Calculated properties

r2SCAN+rVV10 predicts that the (110) facet of LaPSe (Pnma, orthorhombic) (t_film = 10.3 Å) has an ionisation energy of 3.93 eV.
PBEsol gives the (001) facet of BiTeS (C2/m, monoclinic) (t_film = 16.9 Å) an ionisation energy of 4.40 eV.
HSE12 gives the (10-10) facet of Pb2Sn4S3Se3 (P-3m1, trigonal) (t_film = 7.2 Å) an ionisation energy of 5.23 eV.
LDA predicts that the (10-10) facet of MgPb3S2Se2 (R-3m, rhombohedral) (t_film = 4.7 Å) has an ionisation energy of 5.06 eV.
HSE06 predicts that the (001) facet of orthorhombic GdVO3 (t_film = 5.3 Å) (remark: not the ground state) has an ionisation energy of 4.28 eV.
HISS gives the (100) surface of MgCu2GeSe4 (I-42m) (11.4 Å film) an ionisation energy of 6.88 eV.
r2SCAN+rVV10 gives the (101) facet of copper cobalt bromide Cu2CoBr4 (I-42m, tetragonal) (t_film = 9.9 Å) an ionisation energy of 5.75 eV.
rev-vdW-DF2 gives a 2D form of chromium silicon telluride (R-3, rhombohedral) (2L) an ionisation energy of 5.18 eV.
HISS predicts that the (100) surface of GaAl2N3 (I-4m2) (7.8 Å film) has an ionisation energy of 6.67 eV.
HSE06 gives the (11-20) facet of InGa4PSb4 (R3m, rhombohedral) (t_film = 6.4 Å) an ionisation energy of 5.09 eV.
LDA gives the (11-20) facet of strontium calcium telluride SrCa2Te3 (P-3m1, trigonal) (t_film = 13.6 Å) an ionisation energy of 4.30 eV.
PBEsol predicts that the (110) facet of CaIrO3-type magnesium metagermanate (t_film = 8.1 Å) has an ionisation energy of 6.24 eV.
AM05 gives the (100) facet of cadmium tin selenide Cd3SnSe4 (I-42m, tetragonal) (t_film = 9.4 Å) an ionisation energy of 5.10 eV.
HSE06 gives the (010) surface of HfNiGe (Pnma) (3.8 Å film) an ionisation energy of 4.49 eV.
r2SCAN predicts that the (110) facet of potassium chromium hydride K3CrH6 (Fm-3m, cubic) (t_film = 8.9 Å) has an ionisation energy of 4.03 eV.
MVS predicts that the (0001) surface of Mg3BN3 (P63/m) (11.2 Å film) has an ionisation energy of 5.17 eV.